First-principles data

formula, space group, system, functional, result
m-HfO2, -, "(Si_Hf–Zr_Hf) defect complex, charge +1, spin 1/2, about C1 symmetry", PBEsol on HSE06 geometries, net spin on all the Hf atoms -0.01 electrons; net spin on all the O atoms 1.01 electrons; net spin on all the Si atoms -0.01 electrons; net spin on all the Zr atoms 0.00 electrons
Hf1 O4 Zr1, "Pc, No. 7", "(N_O–W_Hf) defect complex, polar orthorhombic phase, Hf and Zr in alternate (001) planes, charge 0, spin 1/2, on the O site with 2 Hf and 1 Zr at a mean 2.11 Å, about C1 symmetry", DD-PBE0 on HSE06 geometries, net spin on all the Hf atoms 0.01 electrons; net spin on all the N atoms -0.04 electrons; net spin on all the O atoms 0.20 electrons; net spin on all the W atoms 0.79 electrons; net spin on all the Zr atoms 0.03 electrons
beta-Si3N4, P63/m, "Hf on Si's site next to Mg on Si's site, charge -1, spin 1/2, about Cs symmetry", HSE06, net spin on all the Hf atoms -0.01 electrons; net spin on all the Mg atoms 0.00 electrons; net spin on all the N atoms 1.00 electrons; net spin on all the Si atoms 0.01 electrons
Hf1 O4 Si1, "I41/amd, No. 141", "(Si_Hf–Si_Hf) defect complex, charge +1, spin 1/2, about C1 symmetry", PBEsol on HSE06 geometries, net spin on all the Hf atoms -0.01 electrons; net spin on all the O atoms 1.02 electrons; net spin on all the Si atoms -0.01 electrons